Simulation summary

formula & space group & system & functional & remark & electron work function [eV] \\
\hline
PtCuAl4 & Cmme & (110) surface plane, 8.9 Å film & DFT-PBEsol & - & 4.53 \\
CaFe2P2 & I4/mmm & (100) surface plane, 7.6 Å film & DFT (r2SCAN) & doubtful & 3.86 \\